## BaTl2S2 (R-3m), Cd substituting for Tl, 1 in 14
MACE-MPA-0 (machine-learned potential) results
remark: doubtful: it includes the strain energy of another functional's geometry
substitution energy E_sub: 0.62 eV

## GaRh6V (P4/mmm, tetragonal), ruthenium-for-rhodium substitution (next to 8 Rh and 4 V), 1 in 24
HSE06 results
remark: doubtful: it includes the strain energy of another functional's geometry
substitution energy E_sub: 0.62 eV

## Zn6NiMn (P4/mmm, tetragonal), copper-for-nickel substitution, 1 in 4
r²SCAN+rVV10 results
remark: doubtful: it includes the strain energy of another functional's geometry
substitution energy E_sub: 0.51 eV

## InBi3Se6 (Cmc21, orthorhombic), cadmium-for-indium substitution, 1 in 4
PBEsol results
substitution energy E_sub: 0.91 eV

## In3ZnAsSe4 (P1, triclinic), germanium-for-indium substitution (site 2 of 3), 1 in 12
HSE06 results
remark: doubtful: it includes the strain energy of another functional's geometry
substitution energy E_sub: 1.83 eV

## ordered MoSSe0.75Te0.25 (P1, triclinic), arsenic-for-sulfur substitution (site 1 of 4), 1 in 8
HSE06+D3(BJ) results
substitution energy E_sub: 1.68 eV

## orthorhombic platinum monosilicide (Pnma, orthorhombic), niobium-for-silicon substitution, 1 in 16
SOGGA results
remark: doubtful: it includes the strain energy of another functional's geometry
substitution energy E_sub: 2.02 eV

## ordered Ge0.125Si0.875 (P2/c, monoclinic), carbon-for-germanium substitution, 1 in 4
r2SCAN results
substitution energy E_sub: 1.14 eV

## ordered Mg0.25Zn0.75S (P-43m, cubic), bismuth-for-sulfur substitution, 1 in 16
r2SCAN results
substitution energy E_sub: 4.11 eV

## Co3Ti4 (R-3, rhombohedral), hafnium-for-titanium substitution (next to 7 Co and 7 Ti), 1 in 16
MACE-MPA-0 (machine-learned potential) results
substitution energy E_sub: 0.14 eV

## SrNi2Si2N (I4/mmm), Ca substituting for Sr, 1 in 5
HSE06 results
substitution energy E_sub: -0.09 eV

## BiLa6Se5 (C2/m, monoclinic), chlorine-for-selenium substitution (site 1 of 3), 1 in 15
PBEsol results
substitution energy E_sub: 0.65 eV

## TiS2 (P-3m1), Mg substituting for Ti, 1 in 9
HSE06+D3(BJ) results
remark: doubtful: it includes the strain energy of another functional's geometry
substitution energy E_sub: 3.51 eV

## BiSeO3Cl (P212121, orthorhombic), tellurium-for-selenium substitution, 1 in 4
mBEEF results
remark: doubtful: it includes the strain energy of another functional's geometry
substitution energy E_sub: -0.76 eV

## YPdGe2 (C2/m), Pt substituting for Pd, 1 in 8
r²SCAN+rVV10 results
remark: doubtful: it includes the strain energy of another functional's geometry
substitution energy E_sub: -0.54 eV

## SrCaGe (P31m), Zr substituting for Sr, 1 in 9
r²SCAN+D3(BJ)-ATM results
substitution energy E_sub: 1.72 eV